LDA on r2SCAN+rVV10 geometries predicts that (0001)-oriented wurtzite AlN between shorted (111)-oriented platinum electrodes (8 cation planes thick, fcc Pt strained to fit the film, single domain, with 1/3 F added for each outermost cation at its top interface, polarized toward the top interface) (remark: not checked against measurements; an electrode reconstructed; an electrode reconstructed in the reference capacitor; includes any change in the interface's reconstruction) has an energy change from the stoichiometric interface (relative to F2 at 0 K, uncorrected) of -2.10 eV per F added. PBEsol on r2SCAN+rVV10 geometries gives a shorted FeCAP made of (001)-oriented Pca21 Hf0.5Zr0.5O2 and (111)-oriented, tantalum-terminated TaN electrodes (8 cation planes thick, ordered alloy, rock-salt TaN strained to fit the film, abrupt single-domain model, polarization counted from cubic fluorite, with 1/2 F added for each outermost cation at its top interface, polarized away from the top interface) (remark: not checked against measurements; an electrode reconstructed; an electrode reconstructed in the reference capacitor; includes any change in the interface's reconstruction) an energy change from the stoichiometric interface (relative to F2 at 0 K, uncorrected) of -3.82 eV per F added.